Calculated properties

MoO6Ta2(001) surface in P42/mnm, 17.0 Å slab / HSE06 hybrid DFT (remark: doubtful: the cell isn't fully relaxed) / surface energy σ 2.68 J/m²
Ag2Co2Cu(001) surface in C2/m, 16.6 Å slab / HSE06 hybrid DFT / vacuum work function 4.04 eV
C3Mo2W4 in Cm, neutral Mo antisite on the W site (site 3 of 3), 27 atoms/cell / r2SCAN meta-GGA / average displacement of first-nearest-neighbor atoms away from the defect site 0.005 Å / maximum host-atom displacement 0.024 Å
NbCr2Mn3Ru6 in C2/m / r2SCAN meta-GGA / electronic density of states near the Fermi level (within about 0.4 eV) 0.738 states/eV per atom / spin polarisation near the Fermi level 72.51 % / largest on-site spin moment 3.531 Bohr magnetons
pyrite-type palladium pernitride in Pa-3, substitutional Br impurity at the N site, site fraction 1/32 / DFT-LDA (remark: doubtful: it includes the strain energy of another functional's geometry) / ΔE_sub 3.49 eV
Nb3Pd2 in I4/mmm / SevenNet-l3i5 (machine-learned potential) / lowest Γ-point phonon frequency excluding acoustic modes (imaginary reported as negative) 70.44 cm-1
SnTe2Y3 in C2/c, substitutional Se impurity at the Te site (site 2 of 2), site fraction 1/12 / r2SCAN meta-GGA / unit-cell edge length a 7.590 Å / length of lattice vector b 13.10 Å / lattice constant c 7.574 Å / mean dopant-site bond length (CN = 6) 3.023 Å / volumetric strain based on volume per atom -0.981 %
tantala in Cmmm, substitutional Ir impurity at the Ta site, site fraction 1/8 / HSE06 hybrid DFT (remark: doubtful) / calculated largest energy gap near the Fermi level 1.586 eV [experimental value: undoped Ta2O5 (phase not stated): band gap = 4.2 eV (300 K)]
lithium hexahydridoplatinate(IV) in Fm-3m, (111) facet, 11.4 Å slab / HISS / calculated VBM–CBM gap 4.75 eV
LuPd2Si2 in I4/mmm, neutral Pd monovacancy, supercell size: 25 atoms, reference: pure elements / PET-OMAD-S (machine-learned potential) / formation enthalpy 1.74 eV
Ba3GaGe6Pd3Si2 in Fmm2 / r2SCAN meta-GGA / mean atomic volume 21.4 Å³ per atom
Ir4PdSc5(110) surface in P4/mmm, 4.5 Å slab / PET-OMAD-S (machine-learned potential) / surface energy σ 1.66 J/m²
Ba4InO, (001)-oriented film, thickness: approx. 9 Å, indexing: ordered cell, substitution: Pb for outermost Ba / rev-vdW-DF2 (remark: doubtful: the pseudopotential, basis or grid may have caused an error) / vacuum work function 2.53 eV
CaRhBi2 in P4/nmm / r2SCAN meta-GGA / formation energy from the elements -0.54 eV/atom
BiTeU in P4/nmm / r2SCAN meta-GGA (remark: doubtful: it includes the strain energy of another functional's geometry) / formation energy from the elements -0.77 eV/atom
AgGa3PdRhY3 in P-6 / LAK / electronic density of states near the Fermi level (within about 0.4 eV) 0.661 states/eV per atom